Calculated properties

formula, system, theory, remark, result
amorphous InGaZnO4 of low density (5.53 g/cm³), "O atom (bonded to 3 Ga; 3.63 Å from the defect) at interstitial H (charge +1; as a hydroxyl; nearest metals Ga at 2.4 Å, Ga at 2.6 Å, Zn at 2.6 Å, Zn at 2.9 Å and Ga at 3.0 Å)", HSE06 on r2SCAN geometries, such values missed their lab check; a learned potential made the glass, NQCC C_Q for ¹⁷O 5.38 MHz
"amorphous mixed oxide of indium, gallium and zinc in the atomic proportions 3:1:1", "O atom (bonded to 3 In; 3.54 Å from the defect) at an O vacancy (charge 0; the missing O was bonded to 3 In and 1 Ga; nearest metals Ga at 1.6 Å, In at 1.8 Å, In at 2.4 Å, In at 2.7 Å and In at 3.4 Å)", LAK on r2SCAN geometries, such values missed their lab check; a learned potential made the glass, NQCC C_Q for ¹⁷O 4.10 MHz
"amorphous mixed oxide of indium, gallium and zinc in the atomic proportions 2:1:1", "O atom (of a hydroxyl; neighbours In at 2.18 Å (which has 5 O), In at 2.28 Å (6 O), In at 2.38 Å (5 O); H at 0.977 Å; 0.98 Å from the defect) at interstitial H (charge +1; as a hydroxyl; nearest metals In at 2.6 Å, Ga at 2.6 Å, In at 2.7 Å, Ga at 2.8 Å and In at 2.8 Å)", LAK on r2SCAN geometries, such values missed their lab check; a learned potential made the glass, NQCC C_Q for ¹⁷O -6.12 MHz; asymmetry ηQ of the quadrupole coupling tensor 0.43
"amorphous mixed oxide of indium, gallium and zinc in the atomic proportions 2:1:2", "O atom (bonded to 2 In and 2 Zn; 2.94 Å from the defect) at an O vacancy holding one H (charge -1; as H on metal; the missing O was bonded to 3 In and 1 Ga; nearest metals Ga at 1.6 Å, In at 2.2 Å, In at 2.4 Å, In at 2.5 Å and Ga at 3.4 Å)", LAK on r2SCAN geometries, "such values missed their lab check; a learned potential made the glass; the structure isn't a minimum in HSE06; it may ionize in a larger cell; metals trap two of the electrons, and in HSE06 such forms are almost never as stable as charge +1", NQCC C_Q for ¹⁷O -1.73 MHz
amorphous Ga2O3, "O atom (bonded to 3 Ga; 2.95 Å from the defect) at an O vacancy (charge 0; the missing O was bonded to 3 Ga; nearest metals Ga at 1.5 Å, Ga at 1.6 Å, Ga at 2.2 Å, Ga at 3.4 Å and Ga at 3.5 Å)", r2SCAN meta-GGA, such values missed their lab check; a learned potential made the glass, NQCC C_Q for ¹⁷O 5.87 MHz; asymmetry ηQ of the quadrupole coupling tensor 0.26
amorphous In-Ga oxide (In:Ga = 3:1), "O atom (bonded to 2 In and 1 Ga; 3.90 Å from the defect) at interstitial H (charge -1; as a hydroxyl; nearest metals In at 2.6 Å, In at 2.7 Å, In at 2.8 Å, In at 2.9 Å and In at 3.1 Å)", LAK on r2SCAN geometries, "such values missed their lab check; a learned potential made the glass; it may ionize in a larger cell; metals trap two of the electrons, and in HSE06 such forms are almost never as stable as charge +1", NQCC C_Q for ¹⁷O 5.02 MHz
amorphous InZnO_x (In/Zn = 1/5), "O atom (bonded to 1 In and 3 Zn; 3.35 Å from the defect) at an O vacancy (charge +2; the missing O was bonded to 4 Zn; nearest metals Zn at 2.1 Å, Zn at 2.5 Å, Zn at 2.6 Å, Zn at 2.7 Å and Zn at 3.7 Å)", r2SCAN meta-GGA, such values missed their lab check; a learned potential made the glass; includes a lasting rearrangement of the glass, NQCC C_Q for ¹⁷O -1.59 MHz; asymmetry ηQ of the quadrupole coupling tensor 0.60
amorphous In-Ga-Zn oxide (In:Ga:Zn = 2:2:1), "O atom (bonded to 3 Ga at 1.79 to 2.08 Å), defect-free, quenched sample 4", r2SCAN meta-GGA, such values missed their lab check; a learned potential made the glass, NQCC C_Q for ¹⁷O 4.38 MHz; asymmetry ηQ of the quadrupole coupling tensor 0.57
amorphous In-Zn oxide (In:Zn = 2:1), "O atom (bonded to 2 In and 2 Zn at 2.01 to 2.15 Å), defect-free, quenched sample 1", r2SCAN meta-GGA, such values missed their lab check; a learned potential made the glass, NQCC C_Q for ¹⁷O -2.14 MHz; asymmetry ηQ of the quadrupole coupling tensor 0.83
"amorphous mixed oxide of indium, gallium and zinc in the atomic proportions 5:1:6", "O atom (bonded to 3 In; 3.79 Å from the defect) at an O vacancy (charge +2; the missing O was bonded to 4 In; nearest metals In at 1.8 Å, In at 2.2 Å, In at 2.2 Å, In at 2.8 Å and In at 3.6 Å)", r2SCAN meta-GGA, such values missed their lab check; a learned potential made the glass; includes a lasting rearrangement of the glass, NQCC C_Q for ¹⁷O 4.12 MHz; asymmetry ηQ of the quadrupole coupling tensor 0.35
amorphous GaZnO_x (Ga/Zn = 1/5), "O atom (bonded to 1 Ga and 2 Zn; 3.58 Å from the defect) at interstitial H (charge -1; as a hydroxyl; nearest metals Ga at 2.4 Å, Zn at 2.5 Å, Zn at 2.5 Å, Zn at 2.6 Å and Zn at 3.0 Å)", r2SCAN meta-GGA, "such values missed their lab check; a learned potential made the glass; it may ionize in a larger cell; metals trap two of the electrons, and in HSE06 such forms are almost never as stable as charge +1; includes a lasting rearrangement of the glass", NQCC C_Q for ¹⁷O 5.15 MHz; asymmetry ηQ of the quadrupole coupling tensor 0.27
"amorphous mixed oxide of indium, gallium and zinc in the atomic proportions 10:1:1", "O atom (bonded to 4 In; 2.65 Å from the defect) at interstitial H (charge -1; as H on metal; nearest metals In at 1.9 Å, In at 2.2 Å, In at 2.6 Å, In at 3.2 Å and In at 3.3 Å)", HSE06 on r2SCAN geometries, such values missed their lab check; a learned potential made the glass; usually not the lowest form at this charge, NQCC C_Q for ¹⁷O 1.33 MHz
"amorphous mixed oxide of indium, gallium and zinc in the atomic proportions 1:1:4", "O atom (bonded to 1 In, 1 Ga and 2 Zn at 1.90 to 2.26 Å), quenched structure 2, no defects", HSE06 on r2SCAN geometries, such values missed their lab check; a learned potential made the glass, NQCC C_Q for ¹⁷O -3.44 MHz
amorphous InZnO_x (In/Zn = 1/1), "O atom (bonded to 1 In and 3 Zn; 3.32 Å from the defect) at interstitial H (charge -1; as H on metal; nearest metals Zn at 1.7 Å, Zn at 1.8 Å, In at 2.8 Å, Zn at 2.9 Å and Zn at 3.1 Å)", LAK on r2SCAN geometries, such values missed their lab check; a learned potential made the glass; usually not the lowest form at this charge, NQCC C_Q for ¹⁷O -1.56 MHz
amorphous InGaO_x (In/Ga = 1/2), "O atom (bonded to 3 Ga; to 2 Ga without the defect; 3.29 Å from the defect) at an O vacancy (charge +2; the missing O was bonded to 2 In and 2 Ga; nearest metals In at 2.1 Å, Ga at 2.4 Å, Ga at 2.5 Å, In at 2.5 Å and Ga at 3.6 Å)", LAK on r2SCAN geometries, such values missed their lab check; a learned potential made the glass, NQCC C_Q for ¹⁷O 5.01 MHz
amorphous In-Ga-Zn oxide (In:Ga:Zn = 4:1:1), "O atom (bonded to 3 In and 1 Zn; 3.89 Å from the defect) at interstitial H (charge -1; as H on metal; nearest metals In at 1.8 Å, In at 2.0 Å, In at 2.9 Å, In at 3.0 Å and Ga at 3.0 Å)", LAK on r2SCAN geometries, such values missed their lab check; a learned potential made the glass; usually not the lowest form at this charge, NQCC C_Q for ¹⁷O 1.70 MHz
"amorphous mixed oxide of indium, gallium and zinc in the atomic proportions 1:3:2", "O atom (bonded to 3 Ga; 3.69 Å from the defect) at an O vacancy holding one H (charge -1; as H on metal; the missing O was bonded to 2 In and 1 Ga; nearest metals In at 1.4 Å, In at 1.8 Å, Ga at 2.3 Å, Zn at 3.4 Å and Zn at 3.4 Å)", HSE06 on r2SCAN geometries, "such values missed their lab check; a learned potential made the glass; metals trap two of the electrons, and in HSE06 such forms are almost never as stable as charge +1", NQCC C_Q for ¹⁷O 6.34 MHz
amorphous In-Ga oxide (In:Ga = 1:1), "O atom (bonded to 2 In and 2 Ga at 1.89 to 2.26 Å), defect-free, quenched sample 4", r2SCAN meta-GGA, such values missed their lab check; a learned potential made the glass, NQCC C_Q for ¹⁷O 2.08 MHz; asymmetry ηQ of the quadrupole coupling tensor 0.34